Computed values

clean Mo(110), full inhibitor layer of butanethiol (bound by BuSH → C4H9S* + ½ H2), supercell area 1.54 nm², surface density 5.9 molecules per nm² by r2SCAN+rVV10 → mean length of the S-Mo bonds to the surface 2.52 Å, mean Bader charge of a molecule's largest adsorbed fragment -0.62 e, change in the cell's dipole moment from the uninhibited surface (positive if its positive end points outward) 1.79 e Å